{"compound": "step in which adsorbed CH3C(O)NCH2 and adsorbed O react to give adsorbed CH3C(O)NCH and adsorbed OH on Ir(111)", "method": "harmonic transition-state theory on optB88-vdW//rev-vdW-DF2", "remark": "the same calculation in rev-vdW-DF2 missed its lab check on barriers", "log10 of the forward rate constant in s⁻¹ (200 °C, per site at unit coverages)": -0.6, "log10 of the forward rate constant in s⁻¹ (300 °C, per site at unit coverages)": 1.9, "log10 of the forward rate constant in s⁻¹ (400 °C, per site at unit coverages)": 3.6, "log10 of the backward rate constant in s⁻¹ (300 °C, per site at unit coverages)": 5.8}
{"compound": "vacant O site near the interface of the HfO2/SiO2 stack on the (110) face of Si", "system": "2.2 Å into the amorphous SiO2 from interface 2, the first interface of SiO2 with HfO2, at a site bonded to 1 Hf + 1 Si", "method": "DFT (r2SCAN)", "remark": "one site in one model; the same calculation in HSE06 missed its lab check", "effective correlation energy U (charge +1) [eV]": 0.42}
{"compound": "gaseous InMe3(OMe2)", "system": "name: (dimethyl ether)trimethylindium", "method": "PBE0-D3(BJ)//ωB97X-D3(BJ)", "remark": "not checked against measurements; the ion is at best metastable; a dipole-bound anion wouldn't show in this basis", "adiabatic electron affinity (the anion is in loosely held pieces) [eV]": -0.04}
{"compound": "H-covered Si(001)-2×1, strained by −1.5% in its plane", "system": "reaction Si3H8(g) + H* → SiH3* + Si2H6(g) (exchange with a surface group; the molecule's Si atom gives one of its own H atoms to the leaving group, and takes the surface's) at a surface Si atom, 2.29 nm² cell", "method": "rev-vdW-DF2//r2SCAN+rVV10", "remark": "not checked against measurements", "adsorption energy before reaction (negative if bound) [eV]": -0.43, "reaction energy (from the separated reactants to the separated products) [eV]": -0.26, "reaction energy (from the separated reactants to the adsorbed products, before desorption) [eV]": -0.56, "desorption energy of the gaseous product [eV]": 0.31}
{"compound": "aqueous reaction of H3PO4 with Si(OH)3–NHSi(OH)3 (a molecular model of silicon nitride) to cleave the Si–N linkage", "system": "3 further explicit waters, etchant at 1 mol/L, associative path", "method": "PBE0-D3(BJ)/SMD//B3LYP-D4", "remark": "this method missed its lab check; ωB97M-V's Si-N barriers are far below those from measured etch rates", "Gibbs energy barrier at 25 °C (largest rise from the reactants or any minimum reached first) [kJ/mol]": 34.1, "log10 of the Eyring rate per bond in s⁻¹ (25 °C, 1 mol/L of etchant)": 6.8}
{"compound": "RhAl", "space_group": "Pm-3m", "system": "free-standing 0.63 nm thick (110) film, 3 atomic layers, with 8 H atoms/nm² adsorbed in an ordered layer on the top face, 300 K, current along [1-10]", "method": "DFT (r2SCAN)", "remark": "not checked against measurements", "ballistic conductance per width [G₀/nm]": 5.03, "ballistic conductance per cross-sectional area [×10¹⁵ S/m²]": 0.617, "ratio to the bulk's ballistic conductance per area": 1.50, "ratio to the bulk's conductivity (at the same constant relaxation time)": 1.15, "ratio to the clean film's ballistic conductance (along the same crystal direction)": 0.951}
{"compound": "atomic O adsorbed on α-cristobalite SiO2(101) with 4.9 single silanols per nm²", "system": "coverage 0.61 per nm²", "method": "r2SCAN+rVV10", "remark": "at best metastable, as a reacted form is lower in r2SCAN+rVV10; a bond of the surface opens", "shortest bond from adsorbate O to surface Si [Å]": 1.66, "shortest bond from adsorbate O to surface O [Å]": 1.49}
{"compound": "wz-AlN:Ga,Gd with 12.5% Ga and 12.5% Gd as percentages of all cation sites", "system": "stress-free, one quasi-random Al36Ga6Gd6N48 cell, single domain", "method": "r2SCAN+rVV10", "remark": "not checked against measurements", "piezoelectric constant e33 [C/m²]": 1.51, "piezoelectric constant e31 [C/m²]": -0.61, "piezoelectric constant e15 [C/m²]": -0.40, "piezoelectric constant e31,f of a clamped film [C/m²]": -1.17}
{"compound": "aqueous [BF2(OH)2]⁻", "system": "tetrahedral, singlet", "method": "B3LYP-D4/C-PCM with no outer waters", "O-H bond length of the most positive H [Å]": 0.967, "zero-point energy [kJ/mol]": 96.1, "coordination number of B": 4}
{"compound": "gas-phase reaction SiCl2(C2H4) → SiCl2 + C2H4", "method": "a collision-limit estimate on CCSD(T)//PBE0-D3(BJ)", "remark": "not checked against measurements", "log10 of an upper bound on the high-pressure rate constant in s⁻¹ (200 °C)": 8.4, "log10 of an upper bound on the high-pressure rate constant in s⁻¹ (300 °C)": 10.2, "log10 of an upper bound on the high-pressure rate constant in s⁻¹ (400 °C)": 11.3}
{"compound": "Zr-substituted perovskite SrTiO3 (1 Zr on Ti sites per 4 formula units)", "system": "(001) film at 0% biaxial strain, space group P1, pseudocubic axes a ≤ b, single domain at 0 K and fixed strain", "method": "r2SCAN+rVV10 with PBEsol's Born charges and ε∞", "remark": "this method missed its lab check; for one orientation of the dopants; the cell is polar, so this may be a frozen ferroelectric's response; omits the quantum motion that keeps real SrTiO3 non-polar", "permittivity between fields of ±1 MV/cm (normal to the film)": 51.4, "polarization induced by 1 MV/cm (normal to the film, in the stiffer sense) [μC/cm²]": 4.02, "energy density stored at 1 MV/cm (normal to the film, in the stiffer sense) [J/cm³]": 1.97}
{"compound": "gas-phase dissociative ionization e⁻ + EtC≡CEt → CH3CH2CC + C2H5⁺ + 2 e⁻", "system": "parent molecule: 3-hexyne", "method": "ωB97M-V//ωB97X-D3(BJ)", "thermochemical threshold energy at 0 K [eV]": 13.41}